DFT results

When the reaction Mg-O + NH3 → Mg-NH2 + H-O of one molecule with one Mg-O bond in glassy MgSiO3 (lowest of all such bonds tested) is calculated with rev-vdW-DF2 on r²SCAN+rVV10 geometries (remark: barely checked against measurements; a learned potential made the glass; probably about 0.2 eV too low, to judge by coupled cluster on molecules; the search is unsure in glasses with a metal; the attacked bond doesn't fully break), the transition-state energy (relative to the free gas and the empty glass) is 0.03 eV.